Task: estimate the PET-OMAD-S (machine-learned potential) result for cubic rubidium hexaiodostannate.
Answer: VRH shear modulus G 5.67 GPa, Young's modulus (Voigt–Reuss–Hill average) 14.69 GPa, elastic constant C$_{11}$ 16.54 GPa, elastic constant C$_{12}$ 9.65 GPa, elastic constant C$_{44}$ 7.92 GPa and Hill-averaged Poisson ratio 0.295